First-principles data

Within HSE06 hybrid DFT, Hf₂ZrBaO₇ in C2, no. 5 (on the lattice of BaZrTi2O7) is found to have a computed smallest direct gap of 5.739 eV.
Hg₂Pb₂SSe₃ in R3m, no. 160 was studied in PBE0, where its computed smallest direct gap equals 1.672 eV.
W₃In₂O₁₂ in Pbcn, no. 60 (+1.5% biaxial strain in the (001) plane) was studied in r2SCAN meta-GGA, where its computed smallest direct gap equals 5.064 eV.
Within HSE06 hybrid DFT, corundum-type Nb₂Mg₄O₉ is found to have a computed smallest direct gap of 5.383 eV.
TlKO in C2/m, no. 12 (-3.6% uniaxial strain along [010]) was studied in HSE06 hybrid DFT, where its computed smallest direct gap equals 2.659 eV and its hole mass (harmonic mean over directions) equals 1.212 m_e.
Within vdW-DF2, Pb3Sn2Se5 in I4/mmm (+1% biaxial strain in the (001) plane, other dimensions held) is found to have a computed smallest direct gap of 0.361 eV.
Within PBE0-1/3, GaAlIn₃PAs₄ in C2, no. 5 is found to have a computed smallest direct gap of 2.139 eV.
Within evGW0@PBEsol, Ca2HfTiO6 in I4/m (at 3 GPa) is found to have a computed smallest direct gap of 5.405 eV.
In experiments on Al2SiO5 (andalusite, Pnnm) at ambient pressure, the band gap is 9.2 eV (300 K, normal-incidence specular reflectance). Within LAK, Al2SiO5 in Pnnm (at 16 GPa) is found to have a computed smallest direct gap of 5.855 eV.
Ga4AlBN6 in P3m1 was studied in HSE06 hybrid DFT, where its computed smallest direct gap equals 3.679 eV and its hole mass (harmonic mean over directions) equals 0.602 m_e.
Within r²SCANh, C₁₄H₈Hg₂I₄S₆ in P1̄, no. 2 is found to have a computed smallest direct gap of 2.707 eV.
Within GGA-PBEsol, Sr₁₂Si₃GeO₄ in Pm, no. 6 (-1.5% uniaxial strain along [001]) is found to have a computed smallest direct gap of 0.198 eV.